HSE06 ΔSCF on r2SCAN+rVV10 geometries predicts that an F atom (bonded to In of the surface) of reacted F2 (split into F (on P) and F (on In)) on InP(110) (clean surface) (areal coverage of 0.68 per square nanometer) (remark: its lab check passed, but had no case like this; other products may be lower) has a core-level F 1s binding energy (from the vacuum level of the adsorbate-free surface, calibrated to one measured line) of 687.26 eV.
DFT-r2SCAN gives a substitutional boron impurity at the silicon site paired with a missing oxygen atom in α-quartz SiO$_{2}$ [P3$_{2}$21, no. 154] (M$_{tot}$ = 0 μ_B at q = +1, M$_{tot}$ = 1 μ_B at q = 0, metastable state at q = +1) (remark: such energies were too low in their lab check) a vertical emission energy if radiative (electron capture at charge +1) of 1.11 eV, a vertical photoionization energy (electron release from charge 0) of 6.02 eV, a vertical emission energy if radiative (hole capture at charge 0) of 0.59 eV and a vertical photoionization energy (hole release from charge +1) of 5.49 eV.
rev-vdW-DF2 predicts that the CH$_{3}$CHC(O)CHCHCHCH/Ni(111) adsorption system (remark: close to its periodic image, so may depend on the cell's size) has a net Bader charge on the adsorbate of -0.99 e, a work function change on adsorption (one adsorbate per 0.85 nm²) of -0.94 eV and a highest harmonic wavenumber of the adsorbate of 3020 cm-1.
harmonic transition-state theory on r2SCAN+rVV10//rev-vdW-DF2 gives the reaction Ru(PhEt)(chd)* + O* → Ru(cyclo[C(CHCH3)CHCHCHCHCH])(chd)* + OH* on Ru(10-11) (PhEt: ethylbenzene, chd: 1,3-cyclohexadiene) (remark: the same calculation in rev-vdW-DF2 missed its lab check on barriers) a log10 of the forward rate constant in s⁻¹ (200 °C, per site at unit coverages) of -3.5, a log10 of the forward rate constant in s⁻¹ (300 °C, per site at unit coverages) of -0.6, a log10 of the forward rate constant in s⁻¹ (400 °C, per site at unit coverages) of 1.5 and a log10 of the backward rate constant in s⁻¹ (300 °C, per site at unit coverages) of -29.0.
ωB97M(2)//PBE0-D3(BJ) gives the gas-phase reaction [GaH3]2 → 2 GaH3 (remark: not checked against measurements) a dissociation enthalpy at 298 K of 104.2 kJ/mol.
DFT-HSE06 predicts that a substitutional chromium impurity at the silicon site in 4H-SiC [P6$_{3}$mc, no. 186] (most stable geometry for each charge state) (remark: not checked against measurements) has a change in formation energy at a hydrostatic volume change of -1.5% (charge 0) of 64 meV, a change in formation energy at a hydrostatic volume change of +1.5% (charge 0) of -63 meV, a change in formation energy at -2% biaxial strain in the (001) plane (charge 0) of 161 meV, a change in formation energy at +2% biaxial strain in the (001) plane (charge 0) of -186 meV, a change in formation energy at -1% strain under uniaxial stress along [100] in the most favourable orientation (charge 0) of 32 meV and a change in formation energy at +1% strain under uniaxial stress along [100] in the most favourable orientation (charge 0) of -37 meV.
LAK on r2SCAN geometries predicts that an In atom (neighbours O at 2.13, 2.14, 2.14, 2.15, 2.39 and 2.57 Å; nearest metal Ga at 3.00 Å; 4.71 Å from the defect) at an O vacancy (charge +1; the missing O was bonded to 1 Ga and 2 Zn; nearest metals Ga at 1.6 Å, Zn at 2.0 Å, Zn at 2.4 Å, Ga at 2.7 Å and Ga at 2.7 Å) in amorphous InGaZnO$_{4}$ quenched at 270 K/ps (remark: not checked against measurements; a learned potential made the glass; the isotropic part lacks core polarization; this form is never the stable one in HSE06) has an isotropic ¹¹⁵In hyperfine coupling of 44.5 MHz, a principal ¹¹⁵In hyperfine value (smallest in size) of 43.4 MHz, a principal ¹¹⁵In hyperfine value (middle in size) of 43.5 MHz and a principal ¹¹⁵In hyperfine value (largest in size) of 46.8 MHz.
one-shot HSE06 on r2SCAN+rVV10 orbitals and geometries predicts that a freestanding ZrO$_{2}$ membrane with (010) faces and 6 cation layers, derived from the polar oIII polymorph (Pca2_1) (polarization along c, HCl adsorbed on both sides, 2 per side per 27 Å² surface cell) (remark: not checked against measurements; sensitive to the arrangement of H; the k-mesh can miss a band edge) has an ionisation energy (mean of both faces) of 8.71 eV, an electron affinity (mean of both faces) of 3.86 eV and a calculated band gap (counting any surface states) of 4.86 eV.